Compound & Space group & System & Functional & E_surf [J/m^2] \\
\hline
gallium aluminum antimonide (GaAlSb2) & P-4m2 & (112) surface plane & r2SCAN+rVV10 & 0.73 \\